First-principles data

According to r2SCAN+rVV10, a freestanding (100)-oriented ZrO2 thin film 6 cation layers thick, cut from the ferroelectric orthorhombic Pca2_1 phase (polar axis c, 1×2 cell, bare, doped with 1 Y for Zr and 1 interstitial H per 51 Å² cell, dopants in the middle layers) (remark: not checked against measurements; the doped film is only metastable) has a solution energy (taking up bixbyite Y2O3 and H2O and giving off monoclinic ZrO2) of 0.182 eV per Y and a magnitude of the change on doping in the vacuum-level step of 0.35 eV.